rVV10 predicts that neutral Se_Pt (site 2 of 3) in Pt₃Se₈V [P2/m, no. 10] (periodic cell with 24 atoms) has a density of states within about 0.4 eV of the Fermi energy of 0.402 states/eV per atom, a spin polarization ratio near the Fermi energy of 37.56 %, a total spin magnetic moment of the cell of 2.816 μ_B and a maximum site-projected spin moment of 1.484 μ_B.